Calculated properties

| compound | symmetry | theory | volume per atom [Å^3/atom] |
|---|---|---|---|
| Nb3WCo2Si4 | C2, #5 | PET-OMat-S (machine-learned potential) | 14.0 |